Formula & Case & Functional & Remark & Initial-state Ga 1s binding-energy shift (relative to its element's mean in the defect-free film) [eV] & Initial-state Ga 1s binding-energy shift (relative to the same atom without the defect) [eV] \\
\hline
amorphous In-Ga oxide (In:Ga = 1:5) & Ga atom (bonded to 4 O; 3.59 Å from the defect) (the higher in shift of 2 such) at an O vacancy holding one H (charge +1; as H on metal; the missing O was bonded to 3 Ga; nearest metals Ga at 1.9 Å, Ga at 2.1 Å, Ga at 2.4 Å, Ga at 3.4 Å and Ga at 3.6 Å) & r2SCAN & not checked against measurements; a learned potential made the glass; includes a lasting rearrangement of the glass; without the cell's charged background, about 0.2 eV higher per unit of positive charge; with the core hole its sign may differ & 0.66 & 0.33 \\
a-Ga-Zn-O (cation ratio Ga:Zn = 5:1) & Ga atom (bonded to 5 O; to 6 O without the defect; 3.77 Å from the defect) at interstitial H (charge +1; as a hydroxyl; nearest metals Ga at 2.3 Å, Ga at 2.3 Å, Ga at 2.5 Å, Ga at 3.3 Å and Ga at 3.3 Å) & r2SCAN & not checked against measurements; a learned potential made the glass; without the cell's charged background, about 0.2 eV higher per unit of positive charge; with the core hole its sign may differ & -0.37 & 0.22 \\
a-InGaZnO (In:Ga:Zn = 2:3:1) & Ga atom (bonded to 4 O; 3.08 Å from the defect) at interstitial H (charge +1; as a hydroxyl; nearest metals Zn at 2.3 Å, Ga at 2.6 Å, In at 2.6 Å, In at 2.7 Å and Ga at 2.9 Å) & r2SCAN & not checked against measurements; a learned potential made the glass; without the cell's charged background, about 0.2 eV higher per unit of positive charge; with the core hole its sign may differ & 0.08 & 0.04 \\